First-principles data

At the LAK on r2SCAN geometries level, a Zn atom (bonded to 4 O; 3.16 Å from the defect) at interstitial H (charge +1; as a hydroxyl; nearest metals Zn at 2.3 Å, Zn at 2.6 Å, Zn at 2.7 Å, In at 2.8 Å and In at 2.8 Å) in amorphous oxide with a metal composition of In:Ga:Zn = 4:2:3 (remark: such values missed their lab check; a learned potential made the glass) shows a ⁶⁷Zn C_Q of 21.9 MHz.
At the PBEsol ΔSCF on r2SCAN+rVV10 geometries level, a Hf atom (in C6H17HfN2O; bonded to O and 2 N, and to 3 O of the surface) of the adsorbed product of the step O-Hf(NEtMe)3* + H2O → O-Hf(NEtMe)2(OH)* + HNEtMe (earlier: Hf(NEtMe)4 binds at O-H and loses NEtMe as HNEtMe) on hydroxylated α-Al2O3(0001), with 15.3 bridging OH per nm² (coverage 0.73 per nm²) (remark: not checked against measurements; the product may have lower forms; less sure for a transition metal in a compound) shows a Hf 4f7/2 core-level shift (CLS) referenced to Hf coordinated by 4 N in the free Hf(NEtMe)4 molecule of -0.66 eV.
According to ωB97M-V//PBE0-D3(BJ), the gas-phase reaction Zr(NH2)4 → Zr(NH2)3 + NH2 (remark: not checked against measurements) has a bond dissociation enthalpy at 298 K of 416.2 kJ/mol, a Gibbs free energy change of the reaction at 298 K and 1 bar of 372 kJ/mol, a Gibbs free energy change of the reaction at 500 K and 1 bar of 342 kJ/mol and a Gibbs free energy change of the reaction at 700 K and 1 bar of 313 kJ/mol.
According to r²SCAN, BAs in F$\bar{4}$3m, #216 (fully relaxed (111)[11$\bar{2}$] shear deformation) has a d(B–As) of the most stretched bond at shear strain γ = 0% of 2.072 Å, a d(B–As) of the most stretched bond at shear strain γ = 1.4% of 2.073 Å, a d(B–As) of the most stretched bond at shear strain γ = 3.5% of 2.074 Å, a d(B–As) of the most stretched bond at shear strain γ = 7% of 2.079 Å, a d(B–As) of the most stretched bond at shear strain γ = 10.5% of 2.086 Å and a d(B–As) of the most stretched bond at shear strain γ = 14% of 2.095 Å.
At the HISS level, Cl on O's site in amorphous InGaZnO4 (at an O site originally bonded to Ga at 1.86 Å, Zn at 1.97 Å, In at 2.21 Å, Fermi level at the conduction band minimum, against ½Cl2 and ½O2) (remark: a learned potential made the glass; not checked against measurements; one site in one model) shows an energy of formation for charge state +1 of 2.58 eV.
At the optB88-vdW//rev-vdW-DF2 level, the dissociation of SiH$_3$OC(CH$_3$)(CHC(CH$_3$)(O))* into acac* and SiH$_3$* on Si-terminated CoSi$_2$(111) (acac: acetylacetonate) (remark: the same calculation in rev-vdW-DF2 missed its lab check; a lower, chelated state may have been missed) shows an activation energy (E$_a$) relative to the adsorbed reactant state of 0.72 eV.
According to r2SCAN+rVV10, Y-doped wurtzite Zn$_{0.67}$Mg$_{0.33}$O with Y on 4.17% of cation sites and charge-compensating vacancies on 2.08% of cation sites (zero stress, one Zn$_{29}$Mg$_{16}$Y$_2$O$_{48}$ special quasirandom structure (SQS)) (remark: this method missed its lab check) has an ε$_∞$,⊥ of 3.62 and an electronic contribution-only relative permittivity ε$_∞$,33, 3 ∥ c of 3.68.
According to rev-vdW-DF2, Rh(111) with adsorbed PF$_2$O has a net charge of the adsorbed species by Bader analysis of -0.29 e, an adsorption-induced work function change at a coverage of one adsorbate per 1.01 nm² of 0.40 eV and a highest harmonic vibrational frequency of the adsorbate of 981 cm-1.
At the rev-vdW-DF2 level, the bond scission of adsorbed Al(CH$_3$)$_3$Br that gives Al(CH$_3$)$_2$Br* and CH$_3$* on the Al-terminated (110) surface of Al$_3$Ti (remark: this method puts whole depositions too far uphill; an adsorbate has partly split) shows a surface reaction energy ΔE, each adsorbate in its own cell of -0.34 eV.
At the transition-state theory on PBE0-D3(BJ) level, the gas-phase reaction Ga(NEtMe)3 + H2S → Ga(NEtMe)2(SH) + HNEtMe (remark: not checked against measurements; the reactants first form a complex; the barrier from the reactants' complex may be much higher) shows a log10 of the pseudo-first-order rate constant in s⁻¹ at 100 Pa of co-reactant and 200 °C of 3.2, a log10 of the pseudo-first-order rate constant in s⁻¹ at 100 Pa of co-reactant and 300 °C of 2.9 and a log10 of the pseudo-first-order rate constant in s⁻¹ at 100 Pa of co-reactant and 400 °C of 2.7.
At the rev-vdW-DF2 level, Zn in place of one Si atom in the top plane of the Ru/Si-terminated CsCl-type RuSi(110) surface (remark: this method missed its lab check on pure metals) shows a substitution energy E$_{sub}$ (Zn on the Si site, elemental solid reference states) of 0.52 eV and an E$_{seg}$ (vs. equivalent site 4.2 Å deep, negative when this site is preferred) of -0.24 eV.
At the transition-state theory on r2SCAN+rVV10 level, the etch step (*Si)2(*SiH)Si(NH2) + HF(g) + H2O(g) → (*Si)2(*SiH)SiF + H2O(g) + NH3(g) (HF replacing NH2, with H2O as the proton's relay) on Si(100)-(2×1) surface with one NH$_2$ and one H per dimer (all NH$_2$ on the same side of the dimer row) (supercell cross-section 1.18 nm²) (remark: this method missed its lab check on barriers) shows a base-10 logarithm of the first-order rate constant in s⁻¹ for reaction of the adsorbed reactant at 25 °C of 5.3, a base-10 logarithm of the first-order rate constant in s⁻¹ for reaction of the adsorbed reactant at 250 °C of 8.4 and a base-10 logarithm of the first-order rate constant in s⁻¹ for reaction of the adsorbed reactant at 600 °C of 10.0.
According to optB88-vdW//r2SCAN+rVV10, the reaction O-H* + SiH3(NiPr2) → O-SiH2(NiPr2)* + H2 (SiH3(NiPr2) = (diisopropylamino)silane) on a-SiO$_2$ slab with 4.1 surface OH per nm² (simulation cell cross-section 1.45 nm²) (remark: r2SCAN+rVV10 missed its lab check on barriers; one patch of a glass that a learned potential made; the adsorbed and transition states count from slightly different forms of the surface; the slab has a lower form) has an energy barrier with respect to the adsorbed state of 1.53 eV.
According to r2SCAN+rVV10, (1,3-cyclohexadiene)(p-cymene)ruthenium adsorbed on a full inhibitor layer of butanethiol (bound by BuSH → C4H9S* + ½ H2; 5.7 per nm²) on bare Ru(0001) (1.57 nm² cell) (remark: not checked against measurements) has an energy of molecular adsorption, with negative values meaning bound of -0.67 eV.
At the HSE06-D3(BJ)//r2SCAN+rVV10 level, the reaction N-H* + Ru(EtCp)2 → N-Ru(EtCp)* + EtCpH (Ru(EtCp)2 = bis(ethylcyclopentadienyl)ruthenium) at a full inhibitor layer of pivalic acid (bound by tBuCOOH + NH2* → C5H9O2* + NH3; 3.4 per nm²) on amorphous Si$_3$N$_4$ with surface densities of 4.3 NH$_2$ and 4.3 NH per nm² (simulation cell cross-section 1.16 nm²) (remark: not checked against measurements; a structure isn't fully relaxed; from a constrained structure, not a true saddle; its edge-sharing tetrahedra may be unusually reactive; one patch of a glass that a learned potential made; the slab has a lower form) shows a transition-state energy referenced to the reactants at infinite separation of 9.62 eV, an energy barrier with respect to the adsorbed state of 10.25 eV and a ΔE$_{TS}$ = E$_{TS}$(with inhibitor) − E$_{TS}$(without inhibitor), best site on each surface of 7.94 eV.
At the ωB97M-V//r2SCAN+rVV10 level, the reaction O-H* + HfCl4 → O-HfCl3* + HCl on amorphous HfO2 with 6.7 OH per nm² (1.19 nm² cell) (remark: r2SCAN+rVV10 missed its lab check on barriers; one patch of a glass that a learned potential made) shows an energy barrier with respect to the adsorbed state of 1.41 eV and a transition-state energy referenced to the reactants at infinite separation of -1.60 eV.